{"formula": "UCuP2", "sg": "I4/mmm", "case": "As substituting for P (4-fold site), 12.5% As", "xc": "DFT-PBEsol", "density of states within about 0.4 eV of the Fermi energy [states/eV per atom]": 1.345, "spin polarisation in the vicinity of the Fermi level [%]": 56.28, "total spin moment ms of the cell [μ_B]": 6.477, "max. atomic spin moment ms [μ_B]": 1.374}
{"formula": "Pt5SSe4Te5", "sg": "P3m1", "xc": "HISS", "density of states within about 0.4 eV of the Fermi energy [states/eV per atom]": 0.260}
{"formula": "ordered YAs0.25Sb0.75", "sg": "Cmmm", "case": "tin substitutional on arsenic, 1 in 4", "xc": "DFT (r2SCAN)", "density of states within about 0.4 eV of the Fermi energy [states/eV per atom]": 0.181}
{"formula": "ordered MgIn0.5Ga0.5", "sg": "P4/mmm", "xc": "DFT (LDA)", "density of states within about 0.4 eV of the Fermi energy [states/eV per atom]": 0.366}
{"formula": "Ta8VN9", "sg": "R3m", "case": "close pair", "xc": "DFT-PBEsol", "density of states within about 0.4 eV of the Fermi energy [states/eV per atom]": 0.088}
{"formula": "ZrNi2Si2", "sg": "P4/nmm", "case": "Hf substituting for Zr, 1 in 8", "xc": "hybrid DFT (HSE06)", "density of states within about 0.4 eV of the Fermi energy [states/eV per atom]": 0.311}
{"formula": "Ga3AlN3P", "sg": "P3m1", "case": "neutral gallium vacancy (site 4 of 6), 48-atom cell", "xc": "hybrid DFT (HSE06)", "density of states within about 0.4 eV of the Fermi energy [states/eV per atom]": 0.144}
{"formula": "TiFe2Al5", "sg": "I4/mmm", "case": "cadmium substitutional on aluminum (13-fold site), 1 in 20", "xc": "hybrid DFT (HSE06)", "remark": "doubtful: the cells may differ in a second way, such as a distortion that only some of them made, so their differences needn't come from the stated change", "density of states within about 0.4 eV of the Fermi energy [states/eV per atom]": 0.232, "spin polarisation in the vicinity of the Fermi level [%]": 2.08, "total spin moment ms of the cell [μ_B]": 19.76, "max. atomic spin moment ms [μ_B]": 2.896}